Simulation summary

crystal & space group & theory & EFG tensor eigenvalue V$_{zz}$ for B [×10²¹ V/m²] & quadrupole asymmetry parameter for boron & magnitude of the B quadrupole coupling constant [MHz] & B NQR frequency ν$_{NQR}$ (highest line) [MHz] & EFG tensor eigenvalue V$_{zz}$ for Cl [×10²¹ V/m²] & quadrupole asymmetry parameter for chlorine \\
\hline
C$_{16}$H$_{12}$BClN$_2$ & P2$_1$ & r2SCAN+rVV10 & 2.82 & 0.30 & 2.76 & 1.40 & 33.9 & 0.11 \\